Computed values

Task: estimate the vdW-DF-C09 result for the (001) surface of SrMg4Ag2 in P42/mnm (11.4 Å film) (remark: doubtful).
Answer: DOS within ~0.2 eV of E_F 0.475 states/eV per atom

Q: What does r2SCAN+SOC give for a (100)-oriented monoclinic TaTi2Si3 surface in P2/m (thickness t = 5.6 Å)?
A: The DOS within ~0.2 eV of E_F is 0.758 states/eV per atom.

Q: What does MVS give for a (10-10)-oriented hexagonal Y3CBi surface in P63/mmc (thickness t = 11.7 Å)?
A: The DOS within ~0.2 eV of E_F is 0.768 states/eV per atom.

Task: estimate the vdW-DF2 result for the (100) surface of Pt4CuGa in C2/m (16.5 Å film).
Answer: DOS within ~0.2 eV of E_F 0.604 states/eV per atom

Q: What does vdW-DF2 give for rhombohedral Sc4PdNi2Zn in R-3m?
A: The DOS within ~0.2 eV of E_F is 0.823 states/eV per atom.

Q: What does mBEEF give for the (10-10) surface of Fe7GaAl4 in P-3m1 (10.5 Å film)?
A: The DOS within ~0.2 eV of E_F is 0.567 states/eV per atom, the spin polarisation of the electronic states near the Fermi level is -23.84 % and the highest spin moment of any atom is 2.825 μ_B.

Task: estimate the r2SCAN+D3(BJ) result for tetragonal Zr4NbPd3 in P4/mmm.
Answer: DOS within ~0.2 eV of E_F 1.059 states/eV per atom

Q: What does r2SCAN meta-GGA give for the (110) surface of Heusler ScCu2Ga in Fm-3m (6.5 Å film)?
A: The DOS within ~0.2 eV of E_F is 0.490 states/eV per atom.

Q: What does DFT (PBEsol) give for a (100)-oriented tetragonal SrPdAgSi2 surface in I-4m2 (thickness t = 4.3 Å)?
A: The DOS within ~0.2 eV of E_F is 0.472 states/eV per atom.

Task: estimate the DFT (PBEsol) result for a (110)-oriented tetragonal MgNb2Ir3 surface in P4/mmm (thickness t = 4.1 Å) (remark: doubtful).
Answer: DOS within ~0.2 eV of E_F 0.724 states/eV per atom

Task: estimate the rMS-RPBEl result for a (111)-oriented cubic Rb2NbCl6 surface in Fm-3m (thickness t = 23.0 Å).
Answer: DOS within ~0.2 eV of E_F 1.266 states/eV per atom

Q: What does HSE06 hybrid DFT give for a (100)-oriented tetragonal MgInAl surface in P4/nmm (thickness t = 9.3 Å) (remark: doubtful)?
A: The DOS within ~0.2 eV of E_F is 0.350 states/eV per atom.